Formula; Space group; Case; Theory; Remark; Result
a-GaZnO (Ga:Zn = 5:1); -; "Ga atom (bonded to 4 O; to 5 O without the defect; 3.09 Å from the defect) at interstitial H (charge -1; as a hydroxyl; nearest metals Ga at 2.6 Å, Zn at 2.7 Å, Ga at 3.1 Å, Ga at 3.2 Å and Ga at 3.3 Å)"; r2SCAN; "such values missed their lab check; a learned potential made the glass; metals trap two of the electrons, and in HSE06 such forms are almost never as stable as charge +1; includes a lasting rearrangement of the glass"; "⁷¹Ga quadrupolar coupling constant C_Q 18.4 MHz; asymmetry parameter η of the electric field gradient tensor 0.60"
HfAl; Cmcm; Hf_Al antisite paired with an Al interstitial, lowest-energy configuration found; PBEsol + dilute-defect thermodynamics; not checked against measurements; "apparent defect formation energy at 300 °C, stoichiometric composition 3.78 eV; effective formation energy at 300 °C with 0.2 at.% excess Al 4.37 eV; effective formation energy at 300 °C with 0.2 at.% excess Hf 3.19 eV"
an O vacancy holding one H in amorphous InGaZnO4 of low density (4.75 g/cm³); -; mean over 7 sites with 2 In + 1 Ga around the site; HSE06; "a learned potential made the glass; not checked against measurements"; minimum barrier for a single hop converting M–H to hydroxyl, q = +1 1.27 eV
Ir(111), with a quarter layer of O in fcc hollows (2×2); -; "surface Ir atom (bonded to 9 Ir, and to Cl of the adsorbate; 1.2 Å below the adsorbate-free surface's top heavy atom) beside intact adsorbed HCl, coverage 0.98 per nm²"; PBEsol ΔSCF on r²SCAN+rVV10 geometries; at best metastable, as a reacted form is lower; "binding energy E_b of the iridium 4f7/2 level with respect to the Fermi energy after calibration to one experimental line 60.36 eV; Ir 4f7/2 CLS relative to the substrate component -0.44 eV"
unimolecular decomposition of the isolated CF₃OCF₃ cation to CF₃O + CF₃⁺; -; parent molecule: bis(trifluoromethyl) ether; ωB97M-V//ωB97X-D3(BJ); not checked against measurements; 0 K dissociation energy 0.55 eV
amorphous 1:2:1 indium-gallium-zinc oxide; -; "O atom (bonded to 1 In, 1 Ga and 1 Zn; to 2 In, 1 Ga and 1 Zn without the defect; 3.67 Å from the defect) at interstitial H (charge -1; as a hydroxyl; nearest metals In at 2.6 Å, Ga at 2.6 Å, In at 2.6 Å, Ga at 2.9 Å and Ga at 3.3 Å)"; r2SCAN; "such values missed their lab check; a learned potential made the glass; metals trap two of the electrons, and in HSE06 such forms are almost never as stable as charge +1; includes a lasting rearrangement of the glass; the sign means little, as η is near 1"; "¹⁷O NMR quadrupolar coupling parameter C_Q 3.91 MHz; asymmetry parameter η of the electric field gradient tensor 0.98"
the reaction TiI4* + Si* → TiI3* + SiI* on Si-terminated C54-TiSi2(111); -; -; optB88-vdW//rev-vdW-DF2; "the same calculation in rev-vdW-DF2 missed its lab check; the surface itself rearranges"; activation barrier from reactants adsorbed at infinite separation 0.24 eV
gas-phase ion-pair formation e⁻ + HNEtMe → CH2NHMe⁺ + CH3⁻ + e⁻; -; parent molecule: ethylmethylamine; r²SCAN-D4//ωB97X-D3(BJ); not checked against measurements; minimum energy thermochemically required for the reaction at 0 K 9.22 eV